When one S atom on free-standing monolayer h-BN with a six-atom pore (one ring) whose 6 edge atoms are each terminated by one H (atom at the site where it lands) is calculated with r2SCAN+rVV10, the harmonic wavenumber of the guest with the sheet held still (highest mode) is 389 cm-1, the harmonic wavenumber of the guest with the sheet held still (2nd highest mode) is 202 cm-1 and the harmonic wavenumber of the guest with the sheet held still (3rd highest mode) is 170 cm-1. When one B atom on free-standing monolayer 1H-MoS2 with O in place of one S of the upper face (where it lands from above) is calculated with r2SCAN+rVV10 (remark: within the noise), the harmonic wavenumber of the guest with the sheet held still (2nd highest mode) is 86 cm-1 and the harmonic wavenumber of the guest with the sheet held still (3rd highest mode) is 74 cm-1. When one N₂ molecule on unsupported monolayer 1H-MoS₂ with a double S vacancy spanning both faces at the shortest possible distance (translocation transition state) is calculated with r2SCAN+rVV10 (remark: the gas bonds to the opening on its way, and may stay there; the molecule can also react with the sheet), the harmonic wavenumber of the guest with the sheet held still (highest mode) is 2333 cm-1, the harmonic wavenumber of the guest with the sheet held still (2nd highest mode) is 377 cm-1, the harmonic wavenumber of the guest with the sheet held still (3rd highest mode) is 272 cm-1, the harmonic wavenumber of the guest with the sheet held still (4th highest mode) is 109 cm-1 and the imaginary wavenumber along the path with the sheet held still is 129 cm-1.